Computed values

According to RPBE, Mg diffusion along the Σ3 (112)[1-10] symmetric tilt grain boundary in fcc Cu (remark: the same calculation in r2SCAN missed its lab check) has a segregation energy relative to the most stable site in bulk Cu (negative = favourable) of -0.28 eV.